Relaxed structures from a DFT study of interstitial H near the interface of orthorhombic HfO2(100) on amorphous SiO2

They can include metastable forms and reference structures, such as a clean host or a free molecule. Learned potentials proposed many of the starting structures, and made any amorphous part.

A periodic cell (HHf50O174Si37, charge -1), relaxed in HSE06:
262
Lattice="11.2608 0 0 0.0512 11.2991 0 0 0 25.829" pbc="T T T"
O 11.155 10.274 0.018
O 6.715 1.138 0.082
O 2.868 6.056 0.143
O 4.918 7.707 0.217
O 9.251 1.946 0.251
O 0.328 6.793 0.316
O 7.223 8.894 0.285
O 4.863 4.189 0.425
O 2.435 10.96 0.386
Hf 2.409 1.867 0.937
Hf 9.073 4.133 0.908
Hf 1.082 4.979 0.911
Hf 3.538 9.338 1.085
Hf 11.255 8.616 1.156
Hf 6.801 10.768 1.21
Hf 5.904 2.826 1.309
Hf 4.615 5.922 1.261
Hf 10.404 0.658 1.391
Hf 8.2 7.412 1.382
O 8.745 10.739 1.734
O 4.235 1.633 1.779
O 10.869 3.72 1.818
O 6.55 6.223 1.859
O 1.842 8.465 1.903
O 0.932 1.124 2.431
O 2.019 3.427 2.423
O 7.678 3.363 2.403
O 5.349 10.095 2.397
O 9.903 7.935 2.528
O 8.856 5.625 2.559
O 4.147 7.927 2.64
O 10.988 10.227 2.648
O 6.477 1.063 2.688
O 3.238 5.602 2.653
O 0.729 6.135 2.939
O 5.306 4.01 3.032
O 7.501 8.62 3.011
O 3.025 10.716 3.005
O 9.763 1.657 3.09
Hf 4.608 0.544 3.576
Hf 0.264 2.865 3.582
Hf 7.031 5.122 3.615
Hf 2.413 7.319 3.595
Hf 9.236 9.683 3.683
Hf 5.643 8.584 3.943
Hf 1.257 10.862 3.948
Hf 7.924 1.841 3.993
Hf 3.432 4.079 3.989
Hf 10.267 6.301 3.987
O 3.487 1.984 4.45
O 10.303 4.245 4.506
O 5.804 6.523 4.472
O 1.254 8.778 4.496
O 8.067 11.083 4.51
O 0.511 1.307 4.996
O 7.279 3.583 5.038
O 9.538 8.098 5.03
O 5.047 10.342 5.002
O 2.743 5.824 5.1
O 1.674 3.556 5.201
O 8.44 5.829 5.191
O 3.931 8.073 5.234
O 10.673 10.362 5.23
O 6.155 1.32 5.285
O 9.128 2.044 5.74
O 4.655 4.27 5.711
O 0.174 6.532 5.71
O 6.922 8.817 5.678
O 2.451 11.065 5.701
Hf 2.291 1.809 6.243
Hf 4.553 6.341 6.248
Hf 0.07 8.617 6.235
Hf 6.821 10.873 6.248
Hf 9.066 4.093 6.262
Hf 10.317 0.644 6.579
Hf 5.831 2.888 6.636
Hf 1.355 5.129 6.632
Hf 8.083 7.415 6.567
Hf 3.631 9.658 6.583
O 6.395 6.223 7.1
O 1.907 8.54 7.122
O 4.107 1.756 7.17
O 10.891 3.978 7.157
O 8.634 10.806 7.153
O 0.82 1.152 7.562
O 9.858 7.944 7.615
O 5.386 10.222 7.619
O 7.603 3.443 7.69
O 3.138 5.658 7.666
O 8.74 5.679 7.812
O 4.257 7.961 7.831
O 10.991 10.188 7.786
O 6.493 1.171 7.933
O 1.976 3.393 7.908
O 0.76 6.25 8.33
O 7.496 8.543 8.318
O 9.734 1.753 8.407
O 5.233 3.953 8.407
O 3.062 10.795 8.353
Hf 2.493 7.409 8.848
Hf 9.188 9.708 8.843
Hf 4.716 0.651 8.918
Hf 0.176 2.88 8.913
Hf 6.915 5.206 8.881
Hf 1.214 10.787 9.12
Hf 10.166 6.399 9.159
Hf 7.896 1.925 9.318
Hf 3.408 4.029 9.325
Hf 5.676 8.678 9.261
O 1.199 8.736 9.634
O 5.669 6.585 9.666
O 10.274 4.332 9.819
O 8.239 11.224 9.937
O 3.514 1.958 9.972
O 0.632 1.226 10.07
O 2.711 5.819 10.228
O 9.555 8.14 10.203
O 5.146 10.443 10.204
O 10.659 10.347 10.323
O 7.27 3.705 10.376
O 8.376 5.951 10.376
O 3.862 8.178 10.505
O 6.155 1.456 10.583
O 1.595 3.531 10.611
O 6.966 8.924 10.939
O 4.631 4.302 11.022
O 11.255 6.538 10.996
O 9.098 2.202 11.129
O 2.239 10.813 11.093
Hf 4.429 6.39 11.408
Hf 0.111 8.636 11.402
Hf 2.147 1.551 11.485
Hf 8.996 4.259 11.477
Hf 9.925 0.405 11.648
Hf 6.691 10.927 11.631
Hf 1.211 5.246 11.841
Hf 8.191 7.531 11.816
Hf 5.874 3.038 12.068
O 6.347 6.341 12.126
O 1.799 8.207 12.27
Hf 3.31 9.471 12.294
O 10.793 3.967 12.52
O 0.267 1.472 12.576
O 8.415 11.052 12.56
O 2.992 5.789 12.799
O 9.867 8.137 12.846
O 3.437 0.981 12.93
O 10.937 10.272 12.896
O 8.738 5.776 12.975
O 5.15 10.345 13.028
O 6.046 1.256 13.087
O 4.589 7.712 13.135
O 7.431 3.782 13.185
O 1.859 3.258 13.273
Si 0.247 2.839 13.42
O 4.51 3.407 13.53
Si 6.07 7.198 13.541
O 7.259 8.236 13.516
Si 4.756 0.492 13.743
O 0.799 5.829 13.761
Si 10.312 9.228 13.987
Si 7.772 5.119 14.128
O 2.709 9.832 14.171
Si 2.277 6.108 14.297
Si 3.154 3.497 14.357
O 6.436 5.978 14.581
O 0.323 8.684 14.798
O 10.908 2.588 14.852
O 2.902 4.877 15.145
O 9.175 9.531 15.086
O 2.545 7.417 15.176
Si 1.883 8.902 15.184
O 4.718 0.617 15.367
O 2.878 2.348 15.45
O 8.615 4.919 15.484
O 0.384 0.251 15.949
Si 11.017 1.708 16.215
Si 4.093 1.782 16.346
O 9.467 7.267 16.42
O 5.143 3.015 16.529
Si 9.172 8.861 16.579
Si 9.346 5.688 16.73
O 1.784 9.495 16.707
O 9.524 1.435 16.752
O 10.751 4.943 17.021
Si 0.529 10.429 17.146
O 0.59 2.622 17.254
O 7.731 9.051 17.325
O 10.405 9.591 17.352
O 7.542 2.874 17.473
O 3.571 1.397 17.83
Si 6.069 3.391 17.806
Si 8.755 2.009 18.06
Si 11.09 3.773 18.106
O 8.607 5.471 18.131
O 6.095 4.959 18.195
O 0.704 0.024 18.48
O 9.81 3.022 18.775
Si 7.129 8.804 18.839
O 8.19 0.814 18.962
Si 7.303 5.669 19.042
O 5.524 2.557 19.064
O 7.147 7.243 19.163
O 5.57 9.167 19.192
Si 4.138 1.783 19.324
O 0.75 4.352 19.272
O 1.403 6.9 19.645
O 8.124 9.612 19.799
O 0.644 9.336 19.974
Si 0.391 10.913 20.007
O 4.406 0.408 20.077
Si 8.558 11.114 20.224
Si 1.223 5.445 20.331
O 3.286 2.692 20.378
O 3.162 8.787 20.39
O 10.15 11.198 20.409
O 7.488 5.028 20.503
Si 1.649 8.238 20.524
Si 4.769 8.896 20.598
O 2.655 5.102 20.942
O 1.243 0.401 21.074
H 8.275 2.312 21.061
O 5.112 4.42 21.188
O 5.224 7.523 21.322
Si 3.624 3.921 21.417
O 7.78 0.157 21.581
O 0.202 5.567 21.592
Si 4.753 0.268 21.669
O 5.165 9.998 21.713
Si 6.588 4.638 21.816
O 1.126 7.957 22.042
O 5.782 1.376 22.164
Si 7.434 1.752 22.158
O 3.399 0.463 22.512
Si 1.818 0.66 22.547
O 7.102 3.392 22.626
Si 0.469 6.654 22.768
O 6.479 5.887 22.855
Si 5.457 7.119 22.864
O 3.412 3.707 23.02
O 1.459 2.134 23.124
O 4.061 6.811 23.614
O 10.373 6.799 23.634
O 1.271 10.902 23.639
O 8.14 1.454 23.672
O 6.161 8.31 23.735
O 1.605 6.251 23.833
Si 2.556 2.871 24.102
Si 2.803 7.01 24.631
O 3.352 1.789 24.978
Si 7.902 1.979 25.131
Si 10.148 6.466 25.22
O 2.605 8.521 25.173
Si 5.857 8.74 25.229
Si 1.146 11.107 25.214
O 1.881 3.601 25.456
O 10.638 4.814 25.474
O 7.416 3.463 25.608
O 5.182 10.157 25.627
O 0.59 1.273 25.737
O 8.611 5.923 25.787
O 9.644 8.013 25.811

A periodic cell (HHf100O348Si74, charge +1), relaxed in HSE06:
523
Lattice="11.312 11.2991 0 -11.2096 11.2991 0 0 0 25.829" pbc="T T T"
O -1.614 7.971 0.012
O -0.096 10.222 0.037
O -1.557 19.271 0.011
O -0.034 21.516 0.035
O -4.49 12.381 0.146
O 2.933 17.312 0.147
O 2.879 6.01 0.154
O -6.317 7.643 0.217
O 4.943 7.638 0.212
O 6.767 12.376 0.152
O 0.345 6.768 0.321
O 7.243 8.846 0.261
O -4.017 8.851 0.269
O -1.932 13.218 0.301
O 9.328 13.21 0.295
O 0.405 18.07 0.316
O -8.806 10.923 0.389
O 2.446 10.918 0.383
O -6.339 15.449 0.422
O 4.923 15.449 0.422
Hf -8.811 13.136 0.947
Hf -2.184 4.117 0.956
Hf 1.092 4.964 0.965
Hf 2.448 13.134 0.95
Hf -2.127 15.422 0.96
Hf 1.152 16.268 0.97
Hf -7.708 9.298 1.091
Hf 3.548 9.295 1.085
Hf -0.009 8.573 1.191
Hf 0.046 19.872 1.193
Hf 4.62 5.876 1.291
Hf -4.453 10.69 1.261
Hf 6.809 10.683 1.262
Hf 4.67 17.175 1.289
Hf -3.067 7.38 1.404
Hf -0.787 11.909 1.436
Hf 10.477 11.908 1.431
Hf -5.331 14.097 1.358
Hf 5.93 14.093 1.355
Hf -3.013 18.68 1.401
O -2.503 10.713 1.754
O 8.76 10.709 1.75
O -6.987 12.906 1.785
O 4.272 12.906 1.786
O -0.394 3.704 1.85
O -4.708 6.192 1.883
O 1.855 8.43 1.892
O -0.338 15.008 1.853
O -4.654 17.491 1.88
O 1.911 19.729 1.894
O 0.943 1.092 2.446
O 2.013 3.39 2.433
O -5.946 10.054 2.398
O 5.311 10.054 2.396
O 0.993 12.391 2.449
O -3.54 14.625 2.423
O 7.718 14.623 2.422
O 2.065 14.686 2.439
O -2.407 5.592 2.576
O 3.202 5.565 2.65
O -7.105 7.873 2.643
O -1.375 7.905 2.554
O 4.153 7.875 2.639
O -2.353 16.893 2.576
O 3.246 16.862 2.643
O -1.324 19.205 2.554
O -0.267 10.191 2.671
O -4.748 12.316 2.721
O 6.512 12.313 2.722
O -0.213 21.49 2.67
O 0.719 6.123 2.942
O 0.769 17.427 2.941
O -3.781 8.643 2.987
O 7.478 8.647 2.981
O -8.241 10.681 3.02
O 3.017 10.683 3.018
O -5.919 15.306 3.028
O 5.34 15.307 3.028
O -1.492 1.623 3.108
O -1.44 12.926 3.111
Hf 0.259 2.837 3.608
Hf -4.229 5.096 3.642
Hf 2.416 7.296 3.606
Hf -6.617 11.81 3.598
Hf 4.642 11.81 3.597
Hf 0.311 14.137 3.611
Hf -4.177 16.396 3.642
Hf 2.469 18.596 3.609
Hf -2.021 9.659 3.708
Hf 9.24 9.66 3.706
Hf 3.418 4.057 4.008
Hf -0.996 6.278 4.013
Hf -5.625 8.556 3.96
Hf 5.634 8.557 3.957
Hf -9.999 10.834 3.974
Hf 1.261 10.833 3.975
Hf -3.289 13.108 4.016
Hf 7.971 13.107 4.014
Hf 3.471 15.356 4.008
Hf -0.944 17.579 4.015
O -0.957 4.224 4.521
O -5.455 6.501 4.482
O 5.807 6.502 4.48
O 1.251 8.751 4.5
O -3.188 11.059 4.528
O 8.072 11.058 4.528
O -7.72 13.265 4.46
O 3.541 13.266 4.462
O -0.904 15.525 4.523
O 1.303 20.05 4.501
O 0.513 1.282 5.013
O -1.728 8.075 5.046
O -6.211 10.317 5.012
O 5.049 10.317 5.012
O 0.564 12.581 5.017
O -1.678 19.375 5.045
O 2.742 5.803 5.106
O -3.935 14.857 5.051
O 7.325 14.856 5.05
O 2.793 17.102 5.105
O 1.671 3.535 5.209
O -2.825 5.806 5.199
O -7.333 8.05 5.24
O 3.928 8.051 5.237
O -0.585 10.338 5.247
O 1.723 14.834 5.214
O -2.773 17.106 5.201
O -0.534 21.637 5.245
O -5.05 12.594 5.307
O 6.21 12.595 5.307
O 0.175 6.513 5.72
O -4.336 8.794 5.677
O 6.923 8.793 5.675
O -8.801 11.046 5.711
O 2.459 11.047 5.712
O -6.553 15.549 5.715
O 4.706 15.549 5.717
O 0.227 17.812 5.722
O -2.079 13.323 5.753
O 9.18 13.323 5.75
Hf -2.195 4.071 6.278
Hf 4.553 6.32 6.26
Hf 0.073 8.596 6.251
Hf -4.436 10.85 6.265
Hf 6.824 10.851 6.264
Hf -8.916 13.09 6.26
Hf 2.346 13.09 6.262
Hf -2.141 15.37 6.279
Hf 4.604 17.619 6.263
Hf 0.124 19.897 6.252
Hf 1.355 5.111 6.643
Hf -3.178 7.397 6.582
Hf -7.625 9.638 6.599
Hf 3.636 9.638 6.598
Hf -0.89 11.926 6.597
Hf 10.37 11.926 6.595
Hf -5.378 14.166 6.649
Hf 1.407 16.41 6.647
Hf -3.128 18.697 6.581
Hf 5.882 14.166 6.65
O -4.866 6.209 7.109
O 1.912 8.521 7.126
O -4.814 17.506 7.108
O 1.962 19.823 7.13
O -0.366 3.96 7.162
O -2.623 10.79 7.165
O 8.637 10.789 7.163
O -7.099 13.038 7.181
O 4.161 13.037 7.183
O -0.315 15.26 7.167
O 0.825 1.133 7.576
O -1.4 7.931 7.627
O -5.87 10.203 7.633
O 5.39 10.203 7.635
O 0.878 12.434 7.582
O -1.35 19.229 7.627
O 3.141 5.639 7.673
O -3.603 14.725 7.704
O 7.655 14.726 7.703
O 3.191 16.941 7.677
O -2.518 5.664 7.814
O -7 7.944 7.84
O 4.262 7.942 7.837
O -0.264 10.172 7.797
O -2.466 16.963 7.817
O -0.215 21.471 7.796
O 1.982 3.375 7.906
O -4.713 12.453 7.947
O 6.546 12.453 7.946
O 2.032 14.677 7.915
O 0.765 6.238 8.335
O -3.762 8.529 8.325
O 7.498 8.53 8.325
O 0.816 17.537 8.339
O -1.525 1.737 8.414
O -8.193 10.777 8.36
O 3.067 10.777 8.36
O -1.471 13.038 8.416
O -5.971 15.24 8.414
O 5.286 15.241 8.416
Hf 0.179 2.868 8.919
Hf -4.343 5.196 8.887
Hf 2.495 7.396 8.852
Hf -2.068 9.695 8.855
Hf 9.191 9.698 8.854
Hf -6.49 11.933 8.929
Hf 4.77 11.934 8.931
Hf 0.232 14.166 8.924
Hf -4.291 16.492 8.886
Hf 2.547 18.696 8.857
Hf -10.043 10.777 9.127
Hf 1.218 10.781 9.129
Hf -1.093 6.391 9.161
Hf -1.041 17.693 9.162
Hf 3.411 4.015 9.323
Hf -5.581 8.667 9.272
Hf 5.678 8.668 9.27
Hf -3.311 13.212 9.326
Hf 7.948 13.214 9.326
Hf 3.464 15.319 9.331
O 1.213 8.73 9.642
O 1.258 20.025 9.644
O -5.589 6.573 9.677
O 5.681 6.575 9.677
O -0.99 4.327 9.809
O -0.933 15.626 9.817
O -3.012 11.216 9.95
O 8.241 11.214 9.946
O -7.691 13.246 9.971
O 3.566 13.249 9.972
O 0.631 1.213 10.081
O 0.678 12.515 10.093
O 2.724 5.808 10.231
O -1.699 8.133 10.214
O -6.111 10.431 10.222
O 5.141 10.429 10.228
O 2.771 17.112 10.24
O -1.651 19.433 10.213
O -0.592 10.335 10.33
O -0.545 21.636 10.329
O -2.884 5.95 10.371
O -3.936 14.998 10.391
O 7.319 14.999 10.387
O -2.831 17.246 10.376
O -7.393 8.168 10.518
O 3.869 8.162 10.508
O 1.595 3.525 10.59
O -5.048 12.747 10.596
O 6.207 12.748 10.593
O 1.646 14.827 10.61
O -4.287 8.918 10.945
O 6.967 8.916 10.949
O 0.004 6.54 10.992
O -6.575 15.584 11.031
O 4.68 15.588 11.041
O 0.048 17.836 11
O -2.159 2.198 11.131
O -9.01 10.805 11.097
O 2.262 10.815 11.095
O -2.101 13.5 11.134
Hf 4.445 6.373 11.409
Hf 0.125 8.629 11.409
Hf 4.495 17.68 11.419
Hf 0.171 19.93 11.409
Hf -2.258 4.258 11.466
Hf -9.051 12.842 11.479
Hf 2.216 12.845 11.485
Hf -2.199 15.555 11.464
Hf -4.552 10.919 11.638
Hf 6.706 10.927 11.638
Hf -1.268 11.704 11.644
Hf 9.987 11.705 11.645
Hf 1.231 5.248 11.819
Hf -3.056 7.532 11.818
Hf 1.282 16.554 11.83
Hf -3.011 18.831 11.812
O -4.899 6.341 12.138
Hf -5.321 14.332 12.071
Hf 5.94 14.339 12.079
O -4.847 17.621 12.146
O 1.815 8.21 12.277
Hf -7.935 9.463 12.286
Hf 3.343 9.463 12.266
O 1.857 19.5 12.284
O -0.449 3.979 12.479
O -0.401 15.278 12.506
O 0.274 1.473 12.582
O -2.825 11.05 12.567
O 8.434 11.038 12.565
O 0.329 12.773 12.601
O 3.01 5.779 12.8
O 3.055 17.087 12.812
O -1.389 8.155 12.863
O -0.297 10.287 12.901
O -7.755 12.289 12.929
O 3.511 12.31 12.937
O -1.348 19.453 12.858
O -0.249 21.581 12.901
O -2.501 5.784 12.956
O -6.103 10.347 13.042
O 5.16 10.357 13.042
O -2.448 17.08 12.966
O -6.659 7.711 13.147
O 4.603 7.713 13.13
O -5.135 12.553 13.097
O 6.128 12.559 13.095
O 1.889 3.264 13.218
O -3.763 15.08 13.212
O 7.503 15.089 13.194
O 1.943 14.57 13.251
Si 0.276 2.864 13.376
Si 0.336 14.164 13.389
Si 6.079 7.2 13.545
O -3.986 8.243 13.526
O 7.272 8.232 13.528
Si -5.175 7.204 13.55
O -6.682 14.692 13.552
O 4.587 14.71 13.57
O 0.803 5.825 13.743
Si -6.437 11.801 13.736
Si 4.828 11.81 13.744
O 0.849 17.127 13.759
Si -0.936 9.254 13.986
Si -0.903 20.555 13.982
Si -3.463 5.137 14.112
O 2.734 9.837 14.147
Si -3.428 16.439 14.101
O -8.557 9.837 14.162
Si 3.15 3.485 14.338
Si 2.28 6.093 14.284
Si 2.327 17.408 14.295
Si 3.214 14.801 14.362
O -4.796 5.985 14.592
O -4.754 17.284 14.601
O -0.265 2.688 14.837
O 0.332 8.708 14.81
O 0.348 19.997 14.824
O -0.206 13.976 14.862
O 2.883 4.855 15.142
Si 1.911 8.891 15.137
O -2.054 9.605 15.106
O 9.167 9.593 15.084
O 2.558 7.404 15.156
O 2.93 16.172 15.159
O 2.579 18.717 15.182
Si 1.925 20.203 15.162
O -6.464 11.959 15.369
O 4.806 11.975 15.373
O -8.389 13.619 15.423
O -2.579 4.977 15.452
O 2.896 13.647 15.465
O -2.546 16.294 15.468
O -10.829 11.603 15.946
O 0.455 11.577 15.967
Si -0.228 1.775 16.164
Si -0.161 13.03 16.155
Si -7.152 13.103 16.311
Si 4.151 13.125 16.337
O -1.766 7.346 16.415
O -6.211 14.445 16.454
O 5.09 14.453 16.506
O -1.832 18.679 16.52
Si -2.044 8.933 16.592
O -1.711 12.84 16.603
O 9.536 12.869 16.575
Si -2.063 20.302 16.595
Si -1.872 5.761 16.688
O 1.849 9.491 16.665
Si -1.848 17.098 16.677
O 1.84 20.813 16.684
O -0.474 5.016 17.022
O -0.418 16.38 16.999
Si 0.621 10.422 17.128
Si 0.614 21.772 17.12
O -3.781 14.385 17.228
O 0.561 2.638 17.278
O 0.576 13.906 17.313
O 7.527 14.377 17.279
O -3.462 9.164 17.398
O 7.718 9.257 17.365
O -0.798 9.65 17.371
O -0.807 20.987 17.362
Si -2.631 13.43 17.749
Si -5.258 14.903 17.655
Si 6.072 14.889 17.712
O -7.55 12.695 17.834
O 3.728 12.693 17.849
Si 8.724 13.473 17.826
Si -0.056 15.182 18.012
O -5.15 16.486 18.024
Si -0.204 3.813 18.085
O -2.649 5.565 18.074
O 6.128 16.461 18.118
O -2.591 16.747 18.122
O -10.388 11.311 18.473
O 0.975 11.257 18.474
O -1.603 14.581 18.554
H -2.144 15.482 18.571
O -1.553 3.099 18.667
O -3.218 12.317 18.704
O 8.101 12.254 18.666
Si 7.028 8.963 18.826
Si -4.175 8.909 18.858
Si -3.966 17.136 18.937
Si -3.939 5.806 18.973
O -5.705 14.109 18.975
O 5.602 14.06 19.014
O 7.314 7.402 19.112
O -5.783 9.074 19.155
O 5.426 9.053 19.154
O 0.676 4.325 19.309
O -3.952 7.379 19.256
Si -6.99 13.174 19.296
Si 4.307 13.152 19.311
O 0.7 15.636 19.312
O 1.25 6.901 19.668
O 1.346 18.182 19.651
O -3.44 9.941 19.872
O 7.76 9.937 19.88
Si 0.357 10.939 19.933
O -1.184 11.334 19.915
Si 0.383 22.221 19.944
Si -2.764 11.389 19.962
Si 8.472 11.383 19.965
O 0.618 20.642 20.011
O 0.512 9.362 20.09
O 10.041 11.211 20.077
O 4.77 11.848 20.116
O -6.48 11.89 20.102
Si 1.154 5.434 20.346
O -7.95 13.977 20.337
O -3.822 16.394 20.348
O -3.806 5.07 20.395
O -8.165 8.71 20.378
O 3.057 8.716 20.398
O 3.344 13.962 20.354
Si 1.23 16.739 20.363
Si 1.613 19.522 20.533
Si 1.522 8.222 20.565
Si -6.56 8.794 20.575
Si 4.662 8.788 20.586
O 2.632 5.114 20.882
O 2.688 16.377 20.89
O -10.201 11.729 21.116
O 1.025 11.774 21.12
O -6.15 15.624 21.194
O 5.132 15.653 21.196
O 5.198 7.439 21.311
O -6.049 7.454 21.323
O -3.172 12.176 21.279
O 8.012 12.191 21.255
Si 3.535 3.904 21.4
Si 3.627 15.19 21.41
O 0.186 5.503 21.645
O 0.237 16.816 21.636
O -6.193 9.943 21.659
O 5.044 9.918 21.681
Si -6.515 11.511 21.681
Si 4.732 11.491 21.698
Si -4.656 15.92 21.661
Si 6.634 15.925 21.676
O 1.112 19.23 22.048
O 1.052 7.924 22.084
O -3.944 14.575 22.169
O 7.277 14.57 22.245
O -7.935 11.777 22.334
O 3.301 11.753 22.332
Si -3.949 12.985 22.406
Si 7.281 12.977 22.419
Si -9.512 11.963 22.542
Si 1.733 11.976 22.545
O -5.443 12.396 22.502
O 5.786 12.379 22.534
O -4.762 5.781 22.81
Si 0.446 6.6 22.816
O -4.721 17.071 22.791
Si 0.506 17.922 22.808
Si -5.789 7.034 22.87
Si 5.457 7.028 22.864
O 3.332 3.671 22.991
O 3.413 14.963 23.002
O 1.372 2.131 23.136
O 1.43 13.449 23.139
O 4.079 6.694 23.615
O 1.234 10.892 23.647
O 4.141 18.003 23.618
O -0.912 6.743 23.666
O -5.085 8.231 23.725
O 6.171 8.217 23.72
O -9.995 10.876 23.65
O -0.851 18.052 23.661
O 1.616 6.207 23.838
O -3.115 12.748 23.768
O 8.133 12.709 23.769
O 1.677 17.527 23.822
Si 2.489 2.849 24.113
Si 2.556 14.151 24.12
Si 2.822 6.952 24.642
Si 2.883 18.261 24.64
O -7.907 13.042 24.937
O 3.353 13.034 24.942
O 2.658 8.476 25.143
O 2.713 19.783 25.146
Si -5.389 8.682 25.229
Si 5.87 8.675 25.225
Si -10.104 11.062 25.235
Si 1.145 11.067 25.235
Si -1.115 6.427 25.258
Si -3.301 13.235 25.27
Si 7.958 13.222 25.264
Si -1.055 17.729 25.256
O 1.864 3.574 25.478
O -0.624 4.786 25.517
O 1.927 14.876 25.484
O -0.565 16.089 25.516
O -6.058 10.103 25.619
O 5.2 10.096 25.614
O -3.795 14.729 25.625
O 7.466 14.717 25.621
O 0.589 1.225 25.751
O -2.66 5.885 25.808
O 0.635 12.53 25.756
O -2.602 17.187 25.803
